Simulation summary

Formula & Symmetry & Case & Method & Remark & Result \\
\hline
orthorhombic calcium magnesium sulfide (Ca2MgS3) & Immm & - & PBEsol & doubtful & electron band mass 0.42 m0 \\
tetragonal intermetallic NiAu3 (110) surface & P4/mmm & t_film = 6.1 Å & HSE06 & - & computed band-gap energy 0.00 eV \\